Computed values

YMoO3 [Pnma] (+2.4% uniaxial strain along [001]) was studied in r²SCAN (remark: not the ground state), where its volume equals 12.4 Å³ per atom. Within r²SCAN, Cu2HgSnSe2Te2 [C2] is found to have a mean Se–neighbor distance (4 nearest neighbors) of 2.543 angstrom. Within GGA-PBEsol, YW2Si2C [P4/mmm] is found to have a stiffness matrix element C33 of 318.4 GPa, a stiffness matrix element C44 of 72.72 GPa, a Drude plasma energy ħω_p averaged over directions of 4.231 eV, a ħω_p,ab of 4.374 eV, a c-axis Drude plasma frequency of 3.931 eV and a direction-averaged ρλ of 14.33 10⁻¹⁶ Ω m². MoNbCN [P2_1/m] was studied in optB88-vdW, where its calculated VBM–CBM gap equals 0.00 eV. Sn4Ge3Si3 [R3m] was studied in MS2 (remark: doubtful: it includes the strain energy of another functional's geometry), where its ΔEf equals 0.16 eV atom⁻¹. Within WC, Sr2TeCl2 [P-3m1] is found to have a bulk modulus K of 37 GPa. LiBaSF [P4/nmm] was studied in r²SCAN, where its directionally averaged hole effective mass (harmonic mean) equals 1.162 m_e. Within GGA-PBEsol, RbAuSe2O8 [P-1] (remark: doubtful) is found to have a directionally averaged hole effective mass (harmonic mean) of 2.838 m_e.